Computed values

## HfPtSi (F-43m)
rSCAN results
remark: doubtful: it includes the strain energy of another functional's geometry
relative energy E_rel (reference: Pnma structure): 56.22 meV atom⁻¹

## NiGe (P6/mmm)
r²SCAN+SOC results
remark: doubtful: it includes the strain energy of another functional's geometry
relative energy E_rel (reference: Pnma structure): 95.66 meV atom⁻¹

## hexagonal CaH2, initial space group Cmcm
TPSS results
relative energy E_rel (reference: Pnma structure): 52.08 meV atom⁻¹

## LaYO3 (P2_1/m)
PET-MAD-S 1.6 (machine-learned potential) results
relative energy E_rel (reference: Pnma structure): 82.40 meV atom⁻¹

## anatase-type SnO2
rigid-ion Morse (force field) results
relative energy E_rel (reference: Pnma structure): -155.6 meV atom⁻¹

## HfSi (Fm-3m)
vdW-DF3-opt2 results
remark: doubtful: it includes the strain energy of another functional's geometry
relative energy E_rel (reference: Pnma structure): 240.9 meV atom⁻¹

## WP (I41md)
DFT-LDA results
remark: doubtful: it includes the strain energy of another functional's geometry
relative energy E_rel (reference: Pnma structure): 7.62 meV atom⁻¹

## Ca2SiO4 (P2_1/m)
r²SCAN results
relative energy E_rel (reference: Pnma structure): 35.11 meV atom⁻¹

## YScO3 (Imma)
r²SCAN results
relative energy E_rel (reference: Pnma structure): 67.34 meV atom⁻¹

## AgTlTe (P-6m2)
optB86b-vdW results
remark: doubtful: it includes the strain energy of another functional's geometry
relative energy E_rel (reference: Pnma structure): 42.11 meV atom⁻¹

## TiPtSi (P-62m)
vdW-DF-cx results
remark: doubtful: it includes the strain energy of another functional's geometry
relative energy E_rel (reference: Pnma structure): 44.71 meV atom⁻¹

## NiSi (Fm-3m)
HSE results
remark: doubtful: it includes the strain energy of another functional's geometry
relative energy E_rel (reference: Pnma structure): 598.4 meV atom⁻¹

## HfPdSi (P-62m)
DFT-LDA results
remark: doubtful: it includes the strain energy of another functional's geometry
relative energy E_rel (reference: Pnma structure): 49.77 meV atom⁻¹